First-principles data

r2SCAN run on PbCd3S2Te2 in P3m1 finished: electron band mass = 0.22 m0
rVV10 run on RbHI₂ in C2/c finished: electron band mass = 0.33 m0